{"compound": "α-niobium hemicarbide", "space_group": "Pnma", "system": "He interstitial defect", "method": "r²SCAN", "binding energy (BE) of one additional He atom [eV]": -3.19, "volume occupied by a single inserted He atom [Å^3]": 4.3, "net spin moment change of the simulation cell after inserting one helium atom [μB]": 0.00}
{"compound": "Cd2AuInSe2S2", "space_group": "Cm", "method": "r2SCAN+rVV10", "ΔEf [eV per atom]": -0.53}